First-principles data

- Co₄Pt₅ (I4/mmm): DFT-r2SCAN abs(m_spin) on Co (SOC) 2.18 μB, abs(m_spin) on Pt (SOC) 0.38 μB, spin contribution to the total magnetic moment with SOC 10.05 μB per formula unit
- Rb₃La₂UTe₆ (C2/m): r²SCAN+rVV10 abs(m_spin) on U (SOC) 2.65 μB, spin contribution to the total magnetic moment with SOC 2.89 μB per formula unit
- TlCeNiF₆ (P-31c): r²SCAN+U abs(m_spin) on Ce (SOC) 0.93 μB, abs(m_spin) on Ni (SOC) 1.75 μB, spin contribution to the total magnetic moment with SOC 2.99 μB per formula unit
- Hf₆CrTe₂ (P-62m): DFT-r2SCAN abs(m_spin) on Cr (SOC) 2.16 μB